Simulation summary

When the initial uptake of Mo(CO)6 after the inhibitor trimethylamine (100 Pa; a layer with a one-molecule gap in each cell wherever it stays) on adsorbate-free Mo(110) against non-crystalline Si3N4 with 4.3 NH2 and 4.3 NH per square nanometre (under 10 Pa of precursor) is calculated with transition-state theory on r2SCAN+rVV10 (no better than guessing on published processes) (remark: this method missed its lab check on sticking probabilities; first steps on ideal surfaces, not a film's selectivity; one patch of a glass that a learned potential made; the slab has a lower form; this approach missed its lab check on selectivity; uptake on Mo(110) is rough), the log10 of the Mo(110)/Si3N4 uptake rate ratio at 150 °C is 11.8, the log10 of the Mo(110)/Si3N4 uptake rate ratio at 250 °C is 10.3 and the log10 of the Mo(110)/Si3N4 uptake rate ratio at 350 °C is 9.3.